Task: estimate the PET-OMAD-S (machine-learned potential) result for the (001) surface of Ru$_5$AuGa$_6$ [Immm] (6.4 Å film).
Answer: specific surface energy 1.76 J m-2

Task: estimate the r2SCAN+rVV10 result for the (010) surface of Cu$_2$CdGeS$_3$Se [Cm] (3.9 Å film).
Answer: specific surface energy 0.66 J m-2

Task: estimate the DFT-PBEsol result for the (110) surface of Ta$_2$CN [Cmc2$_1$] (8.2 Å film).
Answer: specific surface energy 3.10 J m-2

Task: estimate the mBEEF result for the (10-10) surface of NiPtBi$_2$ [P-3m1] (11.1 Å film) (remark: doubtful: it includes the strain energy of another functional's geometry).
Answer: specific surface energy 0.67 J m-2